First-principles data

thorium diffusion along the CSL heterointerface of Ir(111) and N-terminated TaN(0001) in the WC structure, commensurate 16:13 interface supercell, rotated 13.9°, TaN strained 2.7%/2.7%; DFT-r2SCAN (remark: this method missed its lab check; an idealized interface); substitutional Th energy relative to the most stable Th site there: 0.54 eV; relative energy of the substitutional Th–vacancy pair on Ir sites, referenced to the most stable Th state there: 0.00 eV; excess energy of interstitial or interstitialcy Th over the most favorable Th state there: 1.13 eV